With DFT (LDA), we obtain for Cl substituting for F (3-fold site) in NiF4 [P-1] (1 in 28) a calculated largest energy gap near the Fermi level of 0.891 eV and a calculated energy gap between occupied and unoccupied states of 0.891 eV.